Relaxed structures from a DFT study of Sn on Si's site at the C core of the Frank partial of vacancy type in SiC (P63mc)

They can include metastable forms and reference structures, such as a clean host or a free molecule. Learned potentials proposed many of the starting structures, and made any amorphous part.

The defect in the dipole's cell (C360Si359Sn, charge +1, net moment 1 μB), relaxed in r2SCAN:
720
Lattice="15.9459 -19.0004 0.0069 16.0182 19.0004 0.1043 0 0 12.3107" pbc="T T T"
Si 19.473 -8.43 0.049
C 21.252 -8.99 0.051
C 14.2 -6.489 0.05
C 19.482 -6.544 0.072
Si 15.986 -5.93 0.069
Si 21.237 -5.863 0.075
C 16.036 -4.06 0.105
C 21.255 -3.998 0.095
C 10.72 -3.716 0.068
Si 17.8 -3.437 0.11
Si 12.561 -3.345 0.103
C 8.993 2.87 0.118
Si 21.25 3.99 0.147
C 10.691 5.609 0.115
Si 7.115 5.766 0.061
C 16.012 5.929 0.123
C 21.276 5.851 0.106
Si 12.463 6.378 0.118
Si 17.773 6.571 0.115
C 7.125 7.665 0.062
C 12.469 8.254 0.096
C 17.769 8.463 0.09
Si 10.662 8.686 0.085
Si 15.992 9.077 0.09
C 10.664 10.565 0.064
C 17.88 -1.565 0.15
C 12.706 -1.517 0.187
Si 11.006 -0.881 0.241
Si 16.142 -0.936 0.161
Si 21.362 -0.913 0.151
C 16.132 0.929 0.193
Si 14.4 1.55 0.206
Si 19.544 1.551 0.223
C 14.298 3.409 0.161
C 19.494 3.422 0.156
Si 10.746 3.756 0.151
Si 16.038 4.057 0.152
C 11.06 0.909 0.285
C 21.279 0.916 0.305
Si 9.26 1.043 0.373
Sn 6.312 0.296 1.139
C 25.257 0.462 1.345
C 8.009 -3.337 1.4
C 2.6 -2.927 1.446
Si 4.414 -2.338 1.425
C 4.291 -0.421 1.371
Si 0.764 0.324 1.429
C 16.774 -16.752 1.471
C 18.613 -14.194 1.521
C 13.231 -14.037 1.5
Si 15.028 -13.486 1.513
Si 20.395 -13.496 1.548
C 15.041 -11.569 1.543
C 9.731 -11.099 1.518
Si 13.285 -10.823 1.536
C 7.946 -8.39 1.5
Si 11.517 -8.152 1.539
C 6.167 -5.679 1.476
Si 7.976 -5.243 1.459
Si 24.23 -1.103 1.539
C 30.879 -0.308 1.538
Si 27.181 0.532 1.479
C 6.336 2.496 1.492
Si 2.652 2.885 1.473
C 20.398 -11.575 1.574
Si 18.604 -10.988 1.562
C 18.598 -9.092 1.581
C 13.268 -8.931 1.555
C 23.925 -8.743 1.6
Si 16.83 -8.455 1.577
Si 22.118 -8.301 1.596
C 16.846 -6.566 1.604
C 22.119 -6.435 1.61
C 11.525 -6.269 1.557
Si 18.612 -5.935 1.614
Si 13.345 -5.836 1.592
Si 23.866 -5.709 1.6
C 18.65 -4.063 1.643
C 13.405 -3.986 1.639
C 23.845 -3.89 1.598
Si 20.4 -3.404 1.642
Si 9.828 -3.035 1.611
Si 25.498 -2.976 1.592
C 29.105 -2.935 1.566
C 27.363 2.521 1.562
Si 29.183 3.027 1.575
Si 8.049 3.362 1.631
Si 23.877 3.8 1.577
C 8.037 5.248 1.616
C 23.933 5.647 1.588
Si 25.753 6.003 1.601
Si 9.783 6.113 1.645
Si 20.416 6.507 1.643
C 9.799 7.989 1.627
Si 7.983 8.382 1.605
C 15.124 8.422 1.634
C 20.418 8.39 1.621
Si 23.994 8.72 1.608
Si 13.331 8.942 1.631
Si 18.655 9.075 1.625
C 13.319 10.841 1.607
C 18.64 10.974 1.606
Si 11.511 11.3 1.601
Si 22.203 11.408 1.602
Si 16.854 11.627 1.604
C 11.495 13.213 1.589
C 16.832 13.546 1.583
Si 13.214 14.086 1.581
Si 18.625 14.158 1.577
Si 14.962 16.752 1.555
Si 15.191 -3.42 1.65
C 15.286 -1.555 1.698
C 20.495 -1.543 1.684
Si 13.564 -0.919 1.725
Si 18.738 -0.937 1.694
Si 16.966 1.562 1.731
C 11.684 3.32 1.702
C 16.898 3.438 1.695
C 22.093 3.36 1.69
Si 13.418 3.992 1.695
Si 18.645 4.056 1.691
C 13.374 5.841 1.662
C 18.642 5.931 1.658
Si 15.129 6.537 1.658
C 9.962 -1.198 1.807
C 13.575 0.924 1.754
C 18.701 0.927 1.751
Si 11.842 1.509 1.804
Si 22.169 1.515 1.882
C 8.79 -0.154 2.088
C 7.399 -0.653 2.684
Si 24.477 1.276 2.831
Si 7.193 -2.562 2.912
Si 3.503 0.302 2.941
C 14.035 -16.691 3.005
Si 15.865 -16.096 3.016
C 15.91 -14.171 3.048
Si 12.38 -13.297 3.044
Si 8.85 -7.858 3.039
C 8.838 -5.958 3.018
Si 5.31 -4.959 3.008
C 5.343 -3.01 2.967
C 1.678 -0.328 2.971
C 28.053 -0.27 3.041
C 3.577 2.241 3.003
Si 5.381 2.967 3.046
Si 17.707 -13.55 3.064
C 17.716 -11.633 3.094
C 12.383 -11.384 3.07
Si 15.941 -10.967 3.087
Si 21.261 -10.875 3.123
Si 10.637 -10.572 3.06
C 15.936 -9.073 3.109
C 21.252 -8.991 3.13
C 10.602 -8.68 3.071
Si 14.18 -8.367 3.101
Si 19.473 -8.43 3.127
Si 24.799 -8.038 3.141
C 14.2 -6.489 3.128
C 19.483 -6.544 3.15
C 24.8 -6.168 3.139
Si 15.986 -5.93 3.146
Si 10.667 -5.582 3.097
Si 26.521 -5.268 3.135
C 10.717 -3.715 3.149
Si 22.993 -3.315 3.136
C 26.492 -3.339 3.128
Si 28.154 -2.334 3.101
C 23.158 -1.42 3.11
Si 29.948 0.356 3.075
C 24.697 3.094 3.094
Si 26.542 3.325 3.112
C 5.37 4.907 3.091
C 26.6 5.248 3.135
Si 7.115 5.764 3.146
Si 23.075 6.328 3.139
C 7.125 7.664 3.143
C 23.077 8.203 3.145
C 10.664 10.565 3.143
C 21.304 10.844 3.143
C 15.973 10.979 3.148
Si 14.173 11.551 3.143
Si 19.537 11.581 3.142
C 14.144 13.492 3.123
C 19.525 13.502 3.12
Si 15.923 14.183 3.119
C 15.892 16.113 3.098
Si 17.71 16.743 3.089
Si 21.238 -5.863 3.152
C 16.036 -4.06 3.183
C 21.255 -3.998 3.172
Si 17.8 -3.437 3.188
Si 12.558 -3.343 3.182
C 17.879 -1.565 3.228
Si 16.142 -0.936 3.239
Si 21.363 -0.913 3.229
C 8.993 2.871 3.191
C 14.297 3.409 3.239
C 19.494 3.422 3.234
Si 10.743 3.754 3.229
Si 21.25 3.99 3.224
Si 16.038 4.057 3.23
C 10.691 5.608 3.192
C 16.012 5.93 3.201
C 21.276 5.851 3.184
Si 12.463 6.378 3.196
Si 17.773 6.571 3.193
C 12.469 8.254 3.174
C 17.769 8.463 3.169
Si 10.662 8.686 3.164
Si 21.321 8.953 3.156
Si 15.992 9.077 3.169
C 12.7 -1.515 3.265
Si 10.997 -0.876 3.323
C 16.131 0.929 3.27
Si 14.399 1.55 3.283
Si 19.544 1.551 3.3
C 11.053 0.914 3.366
C 21.279 0.916 3.382
Si 9.244 1.042 3.483
Si 6.336 0.24 4.312
C 4.485 -0.357 4.425
C 25.256 0.462 4.423
Si 7.975 -5.245 4.543
C 8.005 -3.345 4.489
C 2.624 -2.903 4.522
Si 4.452 -2.313 4.496
Si 0.763 0.324 4.512
C 16.774 -16.752 4.55
C 18.612 -14.195 4.6
C 13.231 -14.037 4.578
Si 15.027 -13.486 4.591
Si 20.395 -13.496 4.632
C 15.041 -11.569 4.62
C 9.731 -11.099 4.595
Si 18.603 -10.989 4.641
Si 13.285 -10.823 4.614
C 13.267 -8.931 4.632
C 7.946 -8.39 4.578
Si 11.517 -8.152 4.617
C 11.525 -6.269 4.635
C 6.166 -5.681 4.554
C 29.105 -2.935 4.645
Si 24.23 -1.103 4.617
C 30.878 -0.307 4.62
Si 27.181 0.532 4.557
C 6.345 2.295 4.55
C 27.363 2.521 4.64
Si 2.652 2.884 4.551
Si 14.963 16.753 4.634
C 20.397 -11.575 4.656
C 18.598 -9.092 4.659
C 23.925 -8.745 4.679
Si 16.83 -8.455 4.655
Si 22.119 -8.301 4.674
C 16.847 -6.566 4.682
C 22.119 -6.435 4.688
Si 18.613 -5.935 4.692
Si 13.345 -5.836 4.67
Si 23.866 -5.709 4.678
C 18.65 -4.063 4.72
C 13.404 -3.985 4.717
C 23.845 -3.89 4.676
Si 15.19 -3.42 4.728
Si 20.4 -3.403 4.72
Si 9.821 -3.024 4.69
Si 25.498 -2.976 4.67
Si 29.183 3.027 4.653
Si 8.038 3.316 4.706
Si 23.877 3.8 4.655
C 8.029 5.221 4.694
C 23.932 5.647 4.666
C 13.374 5.841 4.74
C 18.642 5.931 4.736
Si 25.753 6.003 4.679
Si 9.78 6.103 4.723
Si 15.129 6.537 4.736
Si 20.416 6.508 4.721
C 9.797 7.983 4.705
Si 7.983 8.38 4.684
C 15.124 8.422 4.712
C 20.418 8.39 4.699
Si 23.994 8.72 4.686
Si 13.331 8.943 4.709
Si 18.656 9.075 4.703
C 13.319 10.841 4.686
C 18.641 10.974 4.685
Si 11.511 11.3 4.68
Si 22.202 11.408 4.68
Si 16.857 11.631 4.682
C 11.495 13.214 4.667
C 16.84 13.554 4.661
Si 13.215 14.087 4.659
Si 18.636 14.17 4.654
C 15.285 -1.555 4.776
C 20.495 -1.543 4.761
Si 13.562 -0.918 4.802
Si 18.738 -0.937 4.771
C 13.575 0.925 4.831
C 18.701 0.928 4.829
Si 16.966 1.562 4.808
C 11.684 3.321 4.78
C 16.899 3.438 4.772
C 22.093 3.36 4.768
Si 13.417 3.992 4.773
Si 18.645 4.056 4.768
C 9.947 -1.184 4.888
Si 11.841 1.509 4.882
Si 22.169 1.515 4.96
C 8.775 -0.086 5.141
C 7.307 -0.565 5.664
Si 24.477 1.276 5.909
C 5.347 -3.003 6.045
Si 7.183 -2.527 5.974
C 1.712 -0.323 6.035
Si 3.553 0.31 6.001
C 14.035 -16.691 6.084
Si 15.865 -16.095 6.093
C 15.909 -14.171 6.126
Si 17.706 -13.551 6.141
Si 12.38 -13.297 6.122
C 12.383 -11.384 6.148
Si 10.637 -10.572 6.138
C 10.602 -8.68 6.148
Si 8.85 -7.858 6.118
C 8.839 -5.959 6.097
Si 5.313 -4.954 6.085
C 28.053 -0.269 6.119
C 3.581 2.241 6.079
Si 5.394 2.919 6.104
C 17.715 -11.634 6.172
Si 15.94 -10.968 6.165
Si 21.263 -10.877 6.2
C 15.937 -9.073 6.186
C 21.253 -8.992 6.208
Si 14.18 -8.367 6.179
Si 19.474 -8.431 6.204
Si 24.799 -8.038 6.218
C 14.201 -6.489 6.205
C 19.483 -6.545 6.227
C 24.801 -6.169 6.216
Si 15.987 -5.93 6.224
Si 21.238 -5.863 6.23
Si 10.667 -5.579 6.173
Si 26.521 -5.268 6.212
C 10.715 -3.711 6.224
Si 22.993 -3.315 6.214
C 26.493 -3.339 6.206
Si 28.154 -2.334 6.179
C 23.157 -1.42 6.188
Si 29.949 0.356 6.154
C 24.697 3.094 6.172
Si 26.541 3.326 6.189
C 5.379 4.877 6.156
C 26.6 5.248 6.213
Si 7.115 5.752 6.221
Si 23.074 6.328 6.216
C 7.126 7.656 6.219
C 23.076 8.203 6.223
C 17.769 8.463 6.246
Si 10.661 8.684 6.242
Si 21.321 8.953 6.234
Si 15.993 9.078 6.246
C 10.664 10.563 6.22
C 21.304 10.845 6.221
C 15.974 10.981 6.225
Si 14.175 11.553 6.22
Si 19.538 11.584 6.219
C 14.147 13.494 6.201
C 19.529 13.506 6.198
Si 15.927 14.187 6.196
C 15.901 16.117 6.174
Si 17.723 16.75 6.164
C 16.037 -4.06 6.26
C 21.255 -3.998 6.25
Si 17.801 -3.438 6.265
Si 12.557 -3.341 6.259
C 17.88 -1.565 6.305
C 12.698 -1.514 6.342
Si 16.143 -0.936 6.315
Si 21.362 -0.913 6.306
C 16.133 0.929 6.347
C 8.993 2.868 6.272
C 14.298 3.409 6.316
C 19.494 3.422 6.311
Si 10.741 3.753 6.307
Si 21.25 3.99 6.302
Si 16.038 4.057 6.308
C 10.691 5.606 6.27
C 16.012 5.93 6.278
C 21.276 5.851 6.262
Si 12.462 6.378 6.274
Si 17.773 6.571 6.271
C 12.469 8.254 6.252
Si 10.992 -0.874 6.395
C 11.055 0.915 6.446
Si 14.401 1.551 6.36
Si 19.544 1.551 6.378
C 21.279 0.916 6.46
Si 9.245 1.039 6.554
Si 6.334 0.247 7.365
C 4.488 -0.355 7.505
C 25.255 0.462 7.5
C 16.778 -16.751 7.626
C 6.168 -5.677 7.632
Si 7.975 -5.236 7.615
C 8.004 -3.325 7.555
C 2.628 -2.9 7.6
Si 4.455 -2.309 7.574
Si 0.781 0.326 7.582
Si 27.18 0.532 7.634
C 6.346 2.291 7.632
Si 2.656 2.883 7.626
C 18.614 -14.197 7.676
C 13.23 -14.037 7.656
Si 15.027 -13.486 7.668
Si 20.401 -13.511 7.702
C 15.04 -11.568 7.698
C 20.4 -11.584 7.728
C 9.73 -11.099 7.673
Si 18.605 -10.992 7.717
Si 13.285 -10.823 7.691
C 18.599 -9.094 7.736
C 13.268 -8.931 7.71
Si 16.831 -8.456 7.732
C 7.945 -8.391 7.655
Si 11.517 -8.152 7.693
C 11.526 -6.269 7.711
Si 13.346 -5.836 7.746
Si 25.497 -2.976 7.748
C 29.108 -2.933 7.722
Si 24.229 -1.103 7.694
C 30.887 -0.305 7.693
C 27.362 2.522 7.718
Si 29.182 3.028 7.731
Si 23.877 3.8 7.732
C 23.932 5.647 7.743
C 11.496 13.214 7.744
C 16.841 13.556 7.738
Si 13.216 14.088 7.736
Si 18.638 14.172 7.732
Si 14.968 16.755 7.71
C 23.925 -8.746 7.756
Si 22.119 -8.301 7.751
C 16.847 -6.567 7.759
C 22.119 -6.435 7.766
Si 18.613 -5.936 7.769
Si 23.867 -5.709 7.756
C 18.65 -4.063 7.798
C 13.406 -3.986 7.792
C 23.845 -3.89 7.753
Si 15.191 -3.42 7.804
Si 20.4 -3.403 7.797
Si 9.822 -3.021 7.766
C 20.495 -1.543 7.839
Si 18.738 -0.937 7.849
Si 8.038 3.315 7.783
C 22.093 3.36 7.845
Si 13.418 3.992 7.85
Si 18.645 4.056 7.846
C 8.028 5.219 7.772
C 13.374 5.841 7.817
C 18.642 5.931 7.813
Si 25.753 6.003 7.756
Si 9.779 6.101 7.8
Si 15.129 6.537 7.813
Si 20.416 6.508 7.798
C 9.797 7.982 7.783
Si 7.982 8.378 7.76
C 15.124 8.423 7.789
C 20.418 8.39 7.777
Si 23.994 8.719 7.763
Si 13.331 8.943 7.786
Si 18.656 9.076 7.781
C 13.32 10.841 7.763
C 18.642 10.976 7.762
Si 11.511 11.299 7.757
Si 22.203 11.41 7.757
Si 16.858 11.633 7.759
C 15.287 -1.555 7.851
Si 13.565 -0.917 7.876
C 13.58 0.925 7.908
C 18.701 0.927 7.906
Si 16.966 1.562 7.886
C 11.685 3.321 7.858
C 16.899 3.438 7.85
C 9.948 -1.183 7.967
Si 11.848 1.51 7.955
Si 22.169 1.515 8.038
C 8.774 -0.092 8.208
C 7.303 -0.565 8.714
Si 7.184 -2.526 9.047
Si 24.477 1.276 8.987
C 5.349 -3.002 9.124
C 1.713 -0.323 9.113
Si 3.555 0.31 9.078
C 14.036 -16.691 9.16
Si 15.866 -16.094 9.169
C 15.909 -14.17 9.202
Si 17.706 -13.551 9.217
Si 12.38 -13.297 9.199
C 17.715 -11.634 9.248
C 12.383 -11.384 9.226
Si 15.94 -10.967 9.242
Si 10.637 -10.572 9.215
C 10.603 -8.68 9.225
Si 8.851 -7.859 9.193
C 8.841 -5.96 9.168
Si 10.669 -5.582 9.248
Si 5.314 -4.953 9.163
C 28.053 -0.269 9.194
Si 29.949 0.356 9.226
C 3.583 2.24 9.158
Si 5.395 2.919 9.181
C 24.697 3.094 9.25
C 5.379 4.878 9.234
Si 17.723 16.75 9.241
Si 21.263 -10.876 9.274
C 15.937 -9.073 9.264
C 21.253 -8.992 9.283
Si 14.18 -8.367 9.256
Si 19.474 -8.431 9.281
Si 24.799 -8.038 9.295
C 14.2 -6.489 9.283
C 19.483 -6.544 9.305
C 24.801 -6.169 9.293
Si 15.986 -5.93 9.301
Si 21.238 -5.863 9.308
Si 26.521 -5.267 9.289
C 16.036 -4.06 9.337
C 21.255 -3.998 9.328
C 10.72 -3.714 9.297
Si 17.801 -3.438 9.343
Si 12.561 -3.343 9.334
Si 22.993 -3.315 9.291
C 26.493 -3.339 9.283
Si 28.154 -2.334 9.255
C 23.157 -1.42 9.265
Si 26.541 3.326 9.267
C 26.6 5.248 9.291
C 10.691 5.607 9.348
Si 7.115 5.753 9.297
C 21.276 5.851 9.339
Si 23.074 6.328 9.294
Si 17.773 6.571 9.348
C 7.126 7.657 9.296
C 23.076 8.203 9.301
C 12.469 8.254 9.329
C 17.769 8.463 9.324
Si 10.661 8.684 9.319
Si 21.322 8.954 9.311
Si 15.993 9.078 9.324
C 10.664 10.563 9.298
C 21.304 10.845 9.299
C 15.975 10.981 9.302
Si 14.175 11.553 9.297
Si 19.538 11.584 9.297
C 14.147 13.494 9.278
C 19.53 13.507 9.276
Si 15.927 14.187 9.274
C 15.901 16.118 9.252
C 17.88 -1.565 9.383
C 12.708 -1.516 9.416
Si 16.143 -0.936 9.393
Si 21.362 -0.913 9.384
C 16.133 0.929 9.425
Si 14.402 1.55 9.437
C 8.995 2.869 9.35
C 14.298 3.409 9.394
C 19.494 3.422 9.389
Si 10.744 3.754 9.384
Si 21.25 3.99 9.38
Si 16.038 4.057 9.385
C 16.012 5.93 9.356
Si 12.462 6.378 9.351
Si 11.007 -0.876 9.467
C 11.064 0.914 9.518
C 21.279 0.916 9.538
Si 19.544 1.551 9.455
Si 9.26 1.043 9.612
Si 6.341 0.233 10.408
C 8.016 -3.348 10.623
C 4.49 -0.358 10.592
C 25.256 0.462 10.578
C 16.775 -16.751 10.702
C 13.231 -14.037 10.733
Si 15.028 -13.486 10.746
C 7.946 -8.39 10.733
C 6.168 -5.678 10.71
Si 7.979 -5.247 10.687
C 2.626 -2.901 10.679
Si 4.454 -2.311 10.653
Si 0.763 0.325 10.653
Si 27.181 0.532 10.711
C 6.347 2.298 10.716
Si 2.654 2.884 10.703
C 18.613 -14.195 10.752
Si 20.394 -13.494 10.771
C 15.041 -11.569 10.775
C 20.396 -11.573 10.801
C 9.731 -11.099 10.751
Si 18.603 -10.988 10.793
Si 13.285 -10.823 10.769
C 18.597 -9.091 10.814
C 13.268 -8.931 10.787
C 23.925 -8.744 10.833
Si 16.83 -8.454 10.81
Si 22.119 -8.301 10.828
Si 11.517 -8.152 10.771
C 16.846 -6.566 10.837
C 22.119 -6.435 10.843
C 11.526 -6.269 10.788
Si 18.613 -5.935 10.847
Si 13.346 -5.836 10.824
Si 23.866 -5.709 10.833
C 23.845 -3.89 10.831
Si 9.832 -3.033 10.839
Si 25.498 -2.976 10.825
C 29.105 -2.934 10.799
Si 24.229 -1.103 10.772
C 30.878 -0.306 10.766
C 27.363 2.521 10.795
Si 29.183 3.027 10.808
Si 23.877 3.8 10.81
C 23.932 5.647 10.821
Si 25.753 6.003 10.834
Si 7.982 8.381 10.836
Si 23.994 8.72 10.841
C 13.319 10.841 10.84
C 18.642 10.975 10.839
Si 11.511 11.3 10.834
Si 22.203 11.409 10.835
Si 16.858 11.632 10.837
C 11.495 13.214 10.821
C 16.84 13.555 10.816
Si 13.215 14.087 10.813
Si 18.637 14.171 10.81
Si 14.963 16.754 10.786
C 18.65 -4.063 10.875
C 13.406 -3.986 10.87
Si 15.192 -3.42 10.882
Si 20.4 -3.404 10.875
C 15.288 -1.556 10.93
C 20.495 -1.543 10.917
Si 18.738 -0.937 10.927
Si 8.038 3.318 10.861
C 11.685 3.32 10.936
C 16.899 3.438 10.928
C 22.093 3.36 10.923
Si 13.419 3.992 10.928
Si 18.645 4.056 10.924
C 8.028 5.222 10.85
C 13.374 5.841 10.895
C 18.642 5.931 10.891
Si 9.78 6.103 10.878
Si 15.129 6.537 10.89
Si 20.416 6.508 10.876
C 9.797 7.983 10.86
C 15.124 8.422 10.866
C 20.418 8.39 10.854
Si 13.331 8.943 10.863
Si 18.656 9.076 10.858
C 9.976 -1.196 11.034
Si 13.566 -0.919 10.955
C 13.58 0.924 10.986
C 18.701 0.927 10.984
Si 11.848 1.509 11.032
Si 16.966 1.562 10.964
Si 22.169 1.515 11.115
C 8.806 -0.133 11.259
C 7.383 -0.65 11.663
Si 7.197 -2.556 12.108
Si 3.5 0.302 12.15
Si 24.477 1.276 12.064
C 14.036 -16.691 12.238
Si 15.865 -16.095 12.247
C 8.84 -5.96 12.249
Si 5.313 -4.955 12.242
C 5.347 -2.997 12.204
C 1.676 -0.327 12.178
C 3.58 2.242 12.238
Si 5.382 2.98 12.248
C 15.91 -14.171 12.28
Si 17.707 -13.55 12.295
Si 12.38 -13.297 12.277
C 17.716 -11.633 12.326
C 12.384 -11.384 12.303
Si 15.941 -10.967 12.32
Si 10.638 -10.572 12.293
C 15.936 -9.072 12.342
C 10.603 -8.68 12.303
Si 14.18 -8.367 12.334
Si 8.85 -7.859 12.272
Si 10.669 -5.583 12.328
Si 28.154 -2.334 12.333
C 23.158 -1.42 12.343
C 28.053 -0.27 12.273
Si 29.949 0.356 12.305
C 24.697 3.094 12.327
Si 26.542 3.325 12.344
C 5.368 4.913 12.299
C 15.893 16.113 12.328
Si 17.71 16.743 12.317
Si 21.261 -10.875 12.352
Si 24.799 -8.038 12.373
C 24.8 -6.168 12.371
Si 26.521 -5.268 12.367
Si 22.993 -3.315 12.369
C 26.492 -3.339 12.361
C 26.6 5.248 12.368
Si 23.075 6.328 12.372
C 23.077 8.203 12.378
Si 21.321 8.953 12.389
C 21.304 10.844 12.376
C 15.973 10.979 12.379
Si 14.174 11.551 12.375
Si 19.538 11.582 12.374
C 14.144 13.492 12.355
C 19.528 13.505 12.354
Si 15.923 14.183 12.351
